Computed values

r2SCAN meta-GGA gives Si₄SOSe₆ (space group Cm) a mean electron mass of 0.96 m_e.
HISS gives RbAgO₂(100) (space group C2/c) (13.1 Å film) an electron affinity of 2.83 eV.
r2SCAN meta-GGA predicts that Ga₂CrAlO₆ (space group R3) has a longitudinal speed of sound in a polycrystal of 8.499 km/s, a transverse speed of sound in a polycrystal of 4.674 km/s and an elastic Debye temperature of 735.6 K.
vdW-DF-cx gives the (110) surface of Ca3Pt4Ga2 (space group C2/m) (7.8 Å film) (remark: doubtful: it includes the strain energy of another functional's geometry) a surface energy of 1.32 J/m2.